We ran DFT-r2SCAN on YRhGa in Pnma and found that its g(EF) is 0.66 per eV per atom.
We ran DFT-r2SCAN on tetragonal PtVTi₂C in #123 and found that its g(EF) is 0.52 per eV per atom.
We ran r2SCAN+rVV10 on monoclinic YLa₂CaSb₄ in #10 and found that its g(EF) is 0.50 per eV per atom.
When rhombohedral TaTi₃C₂ in #166 is calculated with DFT-r2SCAN, the g(EF) is 0.73 per eV per atom.
When Hf4NiZn in P4/mcc is calculated with DFT-r2SCAN, the g(EF) is 1.21 per eV per atom.
When orthorhombic PtRh₅Ti₆ in #71 is calculated with DFT-r2SCAN, the g(EF) is 0.91 per eV per atom.
We ran DFT-r2SCAN on orthorhombic Mo₅SiP₂ in #71 and found that its g(EF) is 0.59 per eV per atom.
We ran DFT-r2SCAN on La2Ag3Al in Cm and found that its g(EF) is 0.64 per eV per atom.
We ran DFT-r2SCAN on orthorhombic GaPt₃Ba₂ in #25 and found that its g(EF) is 0.50 per eV per atom.
When trigonal TaCu₂Sr₃O₉ in #164 is calculated with DFT-r2SCAN, the g(EF) is 0.36 per eV per atom.
We ran DFT-r2SCAN on rhombohedral Bi₂Pt₂Pd in #166 and found that its g(EF) is 0.38 per eV per atom.
We ran DFT-r2SCAN on tetragonal Rh₅HfGe in #123 and found that its g(EF) is 0.72 per eV per atom.
We ran DFT-r2SCAN on rhombohedral Cr₈Ta₃Ti in #160 and found that its g(EF) is 0.64 per eV per atom.
We ran DFT-r2SCAN on tetragonal Ni₇VAs₂ in #139 and found that its g(EF) is 0.62 per eV per atom.
When orthorhombic CuHf₂LaP₄ in #63 is calculated with DFT-r2SCAN, the g(EF) is 0.15 per eV per atom.
When tetragonal ZnCu₂Hf₂ in #127 is calculated with DFT-r2SCAN, the g(EF) is 0.58 per eV per atom.
When Y6Mg23Si in Fm-3m is calculated with DFT-r2SCAN, the g(EF) is 0.53 per eV per atom.
We ran DFT-r2SCAN on tetragonal SnIn₂Zn₂ in #127 and found that its g(EF) is 0.42 per eV per atom.
When CaRh2Zn2B in P4/mmm is calculated with DFT-r2SCAN, the g(EF) is 0.35 per eV per atom.
We ran DFT-r2SCAN on hexagonal Al₁₂Ni₇Mg₂ in #174 and found that its g(EF) is 0.34 per eV per atom.
We ran DFT-r2SCAN on orthorhombic Ni₃Fe in #59 and found that its g(EF) is 0.71 per eV per atom.
We ran DFT-r2SCAN on orthorhombic Pt₂Fe in #71 and found that its g(EF) is 0.57 per eV per atom.
We ran DFT-r2SCAN on orthorhombic CdPt₂Ca₂ in #71 and found that its g(EF) is 0.41 per eV per atom.
When monoclinic InAg₃ in #12 is calculated with DFT-r2SCAN, the g(EF) is 0.27 per eV per atom.
When orthorhombic InCo₂Y₆ in #71 is calculated with DFT-r2SCAN, the g(EF) is 0.67 per eV per atom.
We ran DFT-r2SCAN on tetragonal Ho₂SbO₂ in #139 and found that its g(EF) is 0.12 per eV per atom.
When tetragonal PtCaGe₃ in #107 is calculated with DFT-r2SCAN, the g(EF) is 0.28 per eV per atom.
When tetragonal Zn₅LaCa₄ in #123 is calculated with DFT-r2SCAN, the g(EF) is 0.68 per eV per atom.
We ran DFT-r2SCAN on orthorhombic Nb₂CaF₁₁ in #72 and found that its g(EF) is 0.084 per eV per atom.
We ran DFT-r2SCAN on RhCu2 in P-3m1 and found that its g(EF) is 0.54 per eV per atom.
We ran DFT-r2SCAN on tetragonal GaInHfSc in #99 and found that its g(EF) is 0.68 per eV per atom.
We ran DFT-r2SCAN on orthorhombic Zr₂GaSrN₄ in #63 and found that its g(EF) is 0.19 per eV per atom.